Simulation summary

Si(001)-(2×1):H surface (termination intact outside the sites involved), band of the O-H stretch of OH bonded to Ge (one mode per cell) at the reacting site after the step H2O(g) → OH* + H* (at the two atoms of one dimer (bare Ge and bare Ge)), A_cell = 2.4 nm² / r2SCAN+rVV10 (remark: not checked against measurements; this method's intensities are noisy on Si and Ge, and weak ones by twofold or more; the product may have lower forms) / IR intensity per cell with the field normal to the surface: 14 km/mol
amorphous SiO2 surface with 4.1 OH groups per nm², band of the Si-O stretch of OH bonded to Si (mixed with the motion of the slab's own bonds; the lower in wavenumber of 2 such; one mode per cell) at the reacting site before the step O-SiHCl2* + H2O → O-SiHCl(OH)* + HCl (earlier: SiHCl3 binds at O-H and loses Cl as HCl), A_cell = 1.5 nm² / PBEsol (remark: not checked against measurements; one small patch, and a learned potential made the glass) / IR intensity per cell with the field normal to the surface: 15 km/mol
NH2/NH-terminated β-Si3N4(0001) (6.0 NH2 nm⁻², 6.0 NH nm⁻²), band of the N-H stretch of weakly hydrogen-bonded NH bonded to two Si (one mode per cell) at the reacting site before the step N-H* + SiH3(NiPr2) → N-SiH3* + HNiPr2, A_cell = 1.5 nm² / r2SCAN+rVV10 (remark: not checked against measurements) / IR intensity per cell with the field normal to the surface: 11 km/mol